DFT results

Crystal, Symmetry, System, Method, Remark, Result
BaSrPt₂Ga₂, P3̄m1, -, WC, -, DOS near EF (about ±0.2 eV) 0.599 states/eV per atom
SrLiBi, P63/mmc, -, DFT (r2SCAN), -, electron effective mass m* 0.35 m₀
Sr₂Pd₂Mn₂Si₃Ge, C2, -, hybrid DFT (HSE06), doubtful, formation energy per atom -0.6 eV per atom
Zr₃Sc₂Zn, P4/mmm, -, DFT-PBEsol, -, V/N 21 Å³/atom
WMo, Cmmm, -, hybrid DFT (HSE06), -, calculated bandgap 0.0 eV
anatase TiO₂, -, (100)-plane biaxial strain: -2%, DFT (r2SCAN), -, strain-induced change in total energy 10.32 meV per atom; average of the two in-plane principal stresses (tension taken as positive) -7.236 GPa
Co₂Si₃, P3̄m1, -, hybrid DFT (HSE06), -, calculated bandgap 0.0 eV
VIrPb, F-43m, -, DFT-PBEsol, doubtful, hole effective mass (harmonic mean over directions) 0.946 m₀